1. GaN(0001), with three F for every four top Ga atoms, reaction GaCl2* + F* + HCl(g) → GaCl3* + HF(g) at a top Ga atom (originally bonded to 3 N and 3 F), 1.40 nm² cell: ωB97M-V//r²SCAN+rVV10 (remark: not checked against measurements; a state may be metastable; the polar slab has an unscreened field) reaction energy of the ligand's uptake -0.36 eV
2. Mo(CO)$_{2}$* dissociation to Mo(CO)* and CO* on the silicon-terminated hexagonal MoSi$_{2}$(10$\bar{1}$1) surface: harmonic transition-state theory on RPBE//rev-vdW-DF2 (remark: the surface itself rearranges; only an estimate, as no saddle converged) log10 of the forward rate constant in s⁻¹ (200 °C) 6.8, log10 of the forward rate constant in s⁻¹ (300 °C) 7.8, log10 of the forward rate constant in s⁻¹ (400 °C) 8.5
3. Ge in Fd$\bar{3}$m, substitutional As solute on the Ge site at a coherent (111) twin boundary, charge state +1, relative to its bulk site: r²SCAN (VASP) (remark: not checked against measurements) site energy (1.2 Å from the fault's middle, in hexagonal stacking) -0.031 eV, site energy (2.1 Å from the fault's middle, in cubic stacking) -0.015 eV, site energy (4.5 Å from the fault's middle, in cubic stacking) 0.002 eV, site energy (5.3 Å from the fault's middle, in cubic stacking) -0.004 eV
4. amorphous SiO2 with 4.1 OH per nm², bis(ethylcyclopentadienyl)ruthenium adsorbed on a full inhibitor layer of 2,2,6,6-tetramethyl-3,5-heptanedione (enol) (bound by Hthd + OH* → C11H19O2* + H2O; 1.4 per nm²), 1.45 nm² cell: transition-state theory on optB88-vdW//r²SCAN+rVV10 (remark: not checked against measurements; one patch of a glass that a learned potential made; the reference layer relaxed to a lower form; the slab has a lower form; with estimated vibrations) Arrhenius activation energy of molecular desorption (250 °C) 1.08 eV, log10 of the rate constant of molecular desorption in s⁻¹ (150 °C) 5.3, log10 of the rate constant of molecular desorption in s⁻¹ (250 °C) 7.8, log10 of the rate constant of molecular desorption in s⁻¹ (350 °C) 9.5
5. reaction Ru(dmbd)(CO)3* → Ru(dmbd)(CO)2* + CO* on Ru(0001) precovered with 7.5 O per nm², 1.59 nm² cell, dmbd: 2,3-dimethylbutadiene: RPBE//rev-vdW-DF2 (remark: an adsorbed state may be short-lived; the reactant is unbound in this method, so this means little) activation barrier from the adsorbed reactant 0.12 eV
6. Ta(CH$_{3}$)$_{2}$Cl$_{2}$/TaSi$_{2}$(10$\bar{1}$2) (Si-terminated): rev-vdW-DF2 (remark: the surface itself rearranges; some starts fell apart, so it may be short-lived) net Bader charge on the adsorbate -0.68 e, work function change on adsorption (one adsorbate per 1.53 nm²) 0.01 eV, highest harmonic wavenumber of the adsorbate 3018 cm-1
7. bare monoclinic-phase HfO$_{2}$ ($\bar{1}$11) substrate, surface O atom (bonded to 2 Hf, and to Mo of the adsorbate; 0.2 Å above the adsorbate-free surface's top heavy atom) beside reacted MoF6 (split into F5Mo (on Hf and O) and F (on Hf)), at a coverage of 0.76/nm²: r²SCAN on r²SCAN+rVV10 geometries (remark: other products may be lower; less sure, as electrons probably drifted into a level that the hole pulls down) Bader charge of O (with the core hole, counting its charge) -0.69 e
8. van der Waals stack of 4 WSe$_{2}$ monolayers in AbA/CaC/BcB/CbC registry, stacking written from the bottom layer up, anion sites capitalized: HSE06-D3(BJ) on r²SCAN+rVV10 geometries (remark: not checked against measurements) electrostatic potential step (vacuum above minus below) 91.7 mV, out-of-plane 2D polarization (positive upward) 0.812 pC/m
9. lone nickel atom on a free-standing one-layer 1H-TaS$_{2}$ membrane with one missing S atom in the top face: RPBE on rev-vdW-DF2 geometries (remark: not checked against measurements) barrier to pass through the sheet from where it lands (from above) 2.03 eV, barrier to pass through the sheet from where it lands (from below) 2.22 eV, barrier to pass through the sheet from its deepest site 2.22 eV
10. the gas-phase dissociative ionization e⁻ + CF3CF2CH3 → CF3CF2CH2⁺ (rearranged) + H + 2 e⁻, parent molecule: 1,1,1,2,2-pentafluoropropane: ωB97M-V//ωB97X-D3(BJ) thermochemical threshold energy at 0 K 12.51 eV
11. gaseous Ir(CO)(PF3)⁻, singlet, anion of: carbonyl(trifluorophosphine)iridium: ωB97X-D3(BJ) Hirshfeld charge on the Ir atom -0.34 e, Hirshfeld charge on the carbonyl ligand -0.31 e, Hirshfeld charge on the trifluorophosphine ligand -0.35 e
12. Ni adatom on Ni-terminated δ-Ni2Si(100), bulk-truncated surface, most stable termination: r²SCAN (remark: not checked against measurements) Vineyard attempt frequency (along [010]) 9.7 THz, magnitude of the saddle's imaginary frequency (along [010]) 1.7 THz
13. unsupported 8-cation-layer (110) slab cleaved from ferroelectric o-Hf$_{0.5}$Zr$_{0.5}$O$_{2}$ (Pca21), P ∥ c, alternating Hf/Zr planes, 1×2 cell, clean: PBEsol on r²SCAN+rVV10 geometries (remark: not checked against measurements) surface energy (mean of both faces) 1.59 J/m², energy relative to the bulk monoclinic (P21/c) phase 512.6 meV per cation, energy of the crystal that it was cut from relative to the bulk monoclinic (P21/c) phase 55.8 meV per cation, magnitude of the difference between its faces' vacuum levels 0.00 eV
14. the reaction Ta(NH)F4* → Ta(NH)F3* + F* on N-terminated ε-TaN(10-11): harmonic transition-state theory on r²SCAN+rVV10//rev-vdW-DF2 (remark: the same calculation in rev-vdW-DF2 missed its lab check on barriers; the barrier may be too low, as DFT didn't follow the whole path) log10 of the forward rate constant in s⁻¹ (200 °C) 11.3, log10 of the forward rate constant in s⁻¹ (300 °C) 11.6, log10 of the forward rate constant in s⁻¹ (400 °C) 11.8, log10 of the backward rate constant in s⁻¹ (300 °C, per site at unit coverages) 0.8
15. amorphous mixed oxide of indium, gallium and zinc in the atomic proportions 2:1:3, Ga atom (bonded to 5 O; 3.79 Å from the defect) at an O vacancy holding two H (charge 0; as two H on metals; the missing O was bonded to 1 In, 1 Ga and 2 Zn; nearest metals Ga at 1.9 Å, Zn at 2.1 Å, Zn at 2.1 Å, In at 2.4 Å and Zn at 3.3 Å): HSE06 on r²SCAN geometries (remark: such values missed their lab check; a learned potential made the glass) quadrupole coupling C_Q of ⁷¹Ga 5.8 MHz
16. gas-phase fragmentation [Co(NH$_{2}$)]⁻ → [NH$_{2}$]⁻ + Co: ωB97M-V//ωB97X-D3(BJ) (remark: not checked against measurements) dissociation energy at 0 K 3.17 eV